Computed values

crystal, symmetry, system, theory, remark, result
tetragonal Ta2VB2, "P4/mbm, no. 127", -, r²SCAN, -, "crystallographic density Dx 12.41 g/cc; avg. NN distance rNN 2.192 Å; a-axis length 5.994 Å; unit-cell parameter c 3.235 Å; ⟨dNN⟩ (Ta site, 6-fold coordination) 2.410 Å"
monoclinic Au2H2SeS, "Cm, no. 8", -, GW (G0W0@PBEsol), -, theoretical energy band gap 2.6 eV
tetragonal PbAg2SiTe4, "I-42m, no. 121", -, GGA-PBEsol, without LO-TO splitting, maximum zone-center phonon frequency (no LO-TO splitting) 329 1/cm
tetragonal Nb2CuSb3, "P-4m2, no. 115", -1.5% uniaxial strain along [001], r2SCAN+SOC, -, cell volume per atom 20 Å3/atom
orthorhombic Ti3TaCN, "Imm2, no. 44", -, PET-OMAD-S (machine-learned potential), -, K0 181 GPa
tetragonal Fe2VNbSb2, "P-4m2, no. 115", -, PET-OMat-S (machine-learned potential), -, "E_mix (ref. NbFeSb and VFeSb, both F-43m) 10.40 meV per atom"
MoGe, Pm-3m, -, HSE06, -, cell volume per atom 15 Å3/atom
hexagonal Mo2ZrWS8, "P-6m2, no. 187", -, HSEsol+SOC, -, density of electronic states g(E) within roughly 0.4 eV on either side of the Fermi level 0.106 states/eV per atom
full-Heusler Ru2VSi, -, -, HSE06, not the ground state, frequency of the lowest Γ-point optical mode (negative values denote imaginary frequencies) 242.0 1/cm
hexagonal CoTiSi, "P-62m, no. 189", -, optB88-vdW, -, density of electronic states g(E) within roughly 0.2 eV on either side of the Fermi level 0.769 states/eV per atom
monoclinic Ga2InP3, "C2/m, no. 12", -, r²SCAN, -, a-axis length 13.32 Å; unit-cell edge length b 3.931 Å; unit-cell parameter c 11.27 Å; crystallographic density Dx 4.348 g/cc; avg. NN distance rNN 2.320 Å; β (conventional cell) 116.0 °
orthorhombic Mo2WNb, "Imm2, no. 44", -, PET-OMAD-S (machine-learned potential), -, cell volume per atom 16 Å3/atom
VW2, I4/mmm, +4.5% shear strain between [001] and [110], HSE06, -, frequency of the lowest Γ-point optical mode (negative values denote imaginary frequencies) 160.6 1/cm
monoclinic LuH2S2Cl, "P2_1/m, no. 11", -, GGA-PBEsol, -, static dielectric constant ε0 8
Hf2Ta3N4, P-3m1, on the lattice of Hf2Zr3N4, r²SCAN, -, avg. NN distance rNN 2.282 Å; average Ta-site bond length (first coordination sphere) 2.289 Å
Sc2PbSnO6, R3, +1% biaxial strain in the (0001) plane, GGA-PBEsol, without LO-TO splitting, maximum zone-center phonon frequency (no LO-TO splitting) 640 1/cm